Calculated properties

Mg3Au2Ag2 (R-3m) was studied in DFT-PBEsol (remark: without LO-TO splitting), where its highest zone-center phonon frequency equals 260 cm-1.
Within Stillinger-Weber (force field), HgZn2S2Te (Imm2) (remark: without LO-TO splitting) is found to have a highest zone-center phonon frequency of 444 cm-1.
Within PET-MAD-S 1.6 (machine-learned potential), Nb2VWC3 (R3m) (remark: without LO-TO splitting) is found to have a highest zone-center phonon frequency of 637 cm-1.
Mg3Ga2Al (Ibam) was studied in DFT-PBEsol (remark: without LO-TO splitting), where its highest zone-center phonon frequency equals 339 cm-1.
Within DFT-PBEsol, half-Heusler HfRhAs (F-43m) (remark: without LO-TO splitting) is found to have a highest zone-center phonon frequency of 215 cm-1.
Within MACE-MPA-0 (machine-learned potential), MgZrZn2 (P4/mmm) (remark: without LO-TO splitting) is found to have a highest zone-center phonon frequency of 219 cm-1.
Y5PdAl4 (P4/mmm) was studied in DFT-PBEsol (remark: without LO-TO splitting), where its highest zone-center phonon frequency equals 239 cm-1.
Within DFT-r2SCAN, MnCo3 (P-6m2) (remark: doubtful; without LO-TO splitting) is found to have a highest zone-center phonon frequency of 292 cm-1.
Within DFT-PBEsol, YSc2N3 (Pmmn) (remark: without LO-TO splitting) is found to have a highest zone-center phonon frequency of 617 cm-1.
NbAuAl (P63/mmc) was studied in MACE-MPA-0 (machine-learned potential) (remark: without LO-TO splitting), where its highest zone-center phonon frequency equals 257 cm-1.
FeCo8Ni3 (P-31m) was studied in DFT-PBEsol (remark: without LO-TO splitting), where its highest zone-center phonon frequency equals 287 cm-1.
Within SevenNet-l3i5 (machine-learned potential), Ru3PtGa4 (R-3m) (remark: without LO-TO splitting) is found to have a highest zone-center phonon frequency of 194 cm-1.
ZrMoO4 (I41/amd) was studied in DFT-PBEsol (remark: without LO-TO splitting), where its highest zone-center phonon frequency equals 665 cm-1.
Sc5PS4 (Immm) was studied in MACE-MPA-0 (machine-learned potential) (remark: without LO-TO splitting), where its highest zone-center phonon frequency equals 334 cm-1.
Co4Ga3Ge (P4/mmm) was studied in PET-OMat-S (machine-learned potential) (remark: without LO-TO splitting), where its highest zone-center phonon frequency equals 233 cm-1.
Within PET-MAD-S 1.6 (machine-learned potential), Sc6As5Se (C2/m) (remark: without LO-TO splitting) is found to have a highest zone-center phonon frequency of 259 cm-1.